compound, space group, case, theory, remark, result
In2Pt8P, #123, "neutral In antisite on the Pt site (site 3 of 3), 33 atoms/cell", mBEEF, -, DOS within ~0.4 eV of EF 0.301 states/eV per atom
Mo5WTa2N8, #156, -, PBEsol, -, DOS within ~0.4 eV of EF 0.358 states/eV per atom
CaAuF4, I4/mcm, -, MVS, "doubtful: the average over energy may be far from the value at the Fermi level itself, and can even change the other way", DOS within ~0.4 eV of EF 0.435 states/eV per atom
Al2Cr, #63, -, r2SCAN, -, DOS within ~0.4 eV of EF 0.317 states/eV per atom; highest spin magnetic moment among all atomic sites 2.405 μB
Al6CuIrTi, #99, "neutral Al vacancy (next to 6 Al, 2 Cu and 2 Ir), 36 atoms/cell", BLYP, -, DOS within ~0.4 eV of EF 0.455 states/eV per atom
InZnAg, #156, -, v2-sregTM, -, DOS within ~0.4 eV of EF 0.322 states/eV per atom
CoTa4Si, #97, -, r2SCAN, -, DOS within ~0.4 eV of EF 0.797 states/eV per atom
Ni2TaTe3, #11, -, LDA, -, DOS within ~0.4 eV of EF 0.570 states/eV per atom